Simulation summary

According to BEEF-vdW, a (0001) film of TaNi3 (about 13 Å thick, with Cu for the outermost Ni) has an electronic density of states near the Fermi level (within about 0.2 eV) of 1.022 states/eV per atom.
At the DFT (PBEsol) level, the (10-10) trigonal Sr₂Ag₆In surface [P-3m1, no. 164] (15.9 Å film) (remark: doubtful) shows an electronic density of states near the Fermi level (within about 0.2 eV) of 0.349 states/eV per atom.
According to DFT-LDA, CuZrP2 [P4/nmm] has an electronic density of states near the Fermi level (within about 0.2 eV) of 0.333 states/eV per atom.
According to DFT (PBEsol), a (10-11) thin film of MgB₂ (magnesium diboride) (about 11 Å thick, with Sc for the outermost Mg) has an electronic density of states near the Fermi level (within about 0.2 eV) of 0.246 states/eV per atom.
According to HSE06 hybrid DFT, a (10-10) thin film of Ca₃PtAl₃Sn₂ (about 12 Å thick (on the ordered crystal's own axes), with Mg for the outermost Ca) has an electronic density of states near the Fermi level (within about 0.2 eV) of 0.296 states/eV per atom.
According to HSEsol, the (010) orthorhombic La₃Pt₂NiZnSn₂ surface [Amm2, no. 38] (12.9 Å film) has an electronic density of states near the Fermi level (within about 0.2 eV) of 0.539 states/eV per atom.
At the HSE06 hybrid DFT level, a (11-20) film of Zr3O (about 11 Å thick) shows an electronic density of states near the Fermi level (within about 0.2 eV) of 0.571 states/eV per atom.
At the DFT-LDA level, the (110) monoclinic SrFeN₂ surface [P2₁/c, no. 14] (8.8 Å film) shows an electronic density of states near the Fermi level (within about 0.2 eV) of 0.635 states/eV per atom.
At the HISS level, the (10-11) AlB2-type tantalum diboride surface [P6/mmm, no. 191] (4.1 Å film) shows an electronic density of states near the Fermi level (within about 0.2 eV) of 0.182 states/eV per atom.
According to HSE06 hybrid DFT, Ti5CrRh4 [P4/mmm] has an electronic density of states near the Fermi level (within about 0.2 eV) of 0.359 states/eV per atom.
According to SCAN+rVV10, the (111) cubic PuRh₃ surface [Pm-3m, no. 221] (6.8 Å film) has an electronic density of states near the Fermi level (within about 0.2 eV) of 4.314 states/eV per atom.
According to optPBE-vdW, FrCuAs [C2/m] has an electronic density of states near the Fermi level (within about 0.2 eV) of 0.676 states/eV per atom.
According to HSEsol, the (010) orthorhombic VPd₁₁ surface [Cmmm, no. 65] (17.4 Å film) has an electronic density of states near the Fermi level (within about 0.2 eV) of 0.742 states/eV per atom.
According to HISS, the (100) surface of ScRu2P2 [I4/mmm] (4.0 Å film) has an electronic density of states near the Fermi level (within about 0.2 eV) of 0.581 states/eV per atom.
At the HSE06 hybrid DFT level, the (10-10) rhombohedral YNi₄Ga₂Al surface [R-3m, no. 166] (5.8 Å film) (remark: doubtful) shows an electronic density of states near the Fermi level (within about 0.2 eV) of 0.464 states/eV per atom.
At the DFT-LDA level, the (110) surface of CoPt3 [P4/mmm] (7.7 Å film) (remark: doubtful) shows an electronic density of states near the Fermi level (within about 0.2 eV) of 1.282 states/eV per atom.
At the r2SCAN meta-GGA level, a (001) thin film of In₂Se (indium(I) selenide) (about 9 Å thick, with Tl for the outermost In) shows an electronic density of states near the Fermi level (within about 0.2 eV) of 0.203 states/eV per atom.
At the TASK level, the (110) surface of Pt3AuZn2 [P4/mmm] (10.1 Å film) (remark: doubtful) shows an electronic density of states near the Fermi level (within about 0.2 eV) of 0.274 states/eV per atom.
At the r²SCAN+rVV10 level, a sheet of VMn3Te8 [R-3m] (1 layer) shows an electronic density of states near the Fermi level (within about 0.2 eV) of 0.440 states/eV per atom, a spin polarization P close to the Fermi level of 78.21 % and a maximum spin magnetic moment on a single atom of 3.603 μB.
At the DFT (PBEsol) level, the (110) cubic RhInBi surface [F-43m, no. 216] (20.5 Å film) shows an electronic density of states near the Fermi level (within about 0.2 eV) of 0.486 states/eV per atom.
According to r²SCAN+SOC, rhombohedral LaZnAsN [R3m, no. 160] has an electronic density of states near the Fermi level (within about 0.2 eV) of 0.767 states/eV per atom and an average electron speed at the Fermi level of 2.741 10⁵ m/s.
At the HSE06 hybrid DFT level, a (101) thin film of Hf₃Ru₂Pd (about 12 Å thick ({310} on the underlying cubic axes), with Os for the outermost Ru) shows an electronic density of states near the Fermi level (within about 0.2 eV) of 0.468 states/eV per atom.
At the DFT (PBEsol) level, a (001) film of Ti5O2 (about 8 Å thick) shows an electronic density of states near the Fermi level (within about 0.2 eV) of 0.887 states/eV per atom.
At the DFT-LDA level, the (001) monoclinic NiAuSn₃ surface [P2₁/c, no. 14] (8.4 Å film) shows an electronic density of states near the Fermi level (within about 0.2 eV) of 0.372 states/eV per atom.
At the HSE06 hybrid DFT level, the (11-20) surface of Hf2ZrNbN4 [P-6m2] (7.7 Å film) shows an electronic density of states near the Fermi level (within about 0.2 eV) of 0.262 states/eV per atom.
According to MS0, orthorhombic CeSi (cerium monosilicide) [Pnma, no. 62] has an electronic density of states near the Fermi level (within about 0.2 eV) of 1.506 states/eV per atom, a spin polarization P close to the Fermi level of 44.52 % and a maximum spin magnetic moment on a single atom of 0.907 μB.
According to HSE06 hybrid DFT, a (100) film of Sc4GeS3 (about 8 Å thick, with Y for the outermost Sc) (remark: doubtful) has an electronic density of states near the Fermi level (within about 0.2 eV) of 0.239 states/eV per atom.
At the r2SCAN meta-GGA level, a (10-10) thin film of V₂W (about 11 Å thick ({211} on the underlying cubic axes)) shows an electronic density of states near the Fermi level (within about 0.2 eV) of 1.212 states/eV per atom.
At the HSE12s level, a (100) thin film of BaPtGa₃ (about 11 Å thick, with Ge for the outermost Ga) shows an electronic density of states near the Fermi level (within about 0.2 eV) of 0.460 states/eV per atom.
According to DFT (PBEsol), a (10-10) thin film of AuBi (about 12 Å thick, with Sb for the outermost Bi) (remark: doubtful) has an electronic density of states near the Fermi level (within about 0.2 eV) of 0.423 states/eV per atom.
According to r²SCAN+D3(BJ), a 2D sheet of monoclinic TaPt₂S₃Se₃ [Cm, no. 8] (2 layers) has an electronic density of states near the Fermi level (within about 0.2 eV) of 0.493 states/eV per atom.
At the r2SCAN meta-GGA level, the (110) cubic ScHfZn₂ surface [Fm-3m, no. 225] (4.6 Å film) shows an electronic density of states near the Fermi level (within about 0.2 eV) of 1.204 states/eV per atom.